First-principles data

| formula | system | functional | remark | E$_{B}$(Ti 2p3/2) − E$_{B}$(substrate Ti 2p3/2) [eV] |
|---|---|---|---|---|
| clean (100)-oriented TiN surface | surface Ti atom (bonded to 5 N, and to Cl of the adsorbate; level with the adsorbate-free surface's top heavy atom; one of 4 alike) beside intact adsorbed TaCl5, coverage 0.86 × 10¹⁴ cm⁻² | RPBE ΔSCF on r2SCAN+rVV10 geometries | its lab check passed, but had no case like this | 0.17 |